Calculated properties

According to r2SCAN+U shifted to the HSE06 gap, Li3CoFeO5 (lithium cobalt iron oxide) (C2/m, monoclinic) has a computed E_onset − E_g of 0.10 eV, a direct-transition absorption onset at α = 10 × 10⁴ cm⁻¹ of 2.51 eV, a direct absorption coefficient at 589 nm of 6.7 per μm and an ideal solar conversion efficiency of a 0.5 micron thick PV cell without phonon-assisted absorption of 24.4 %.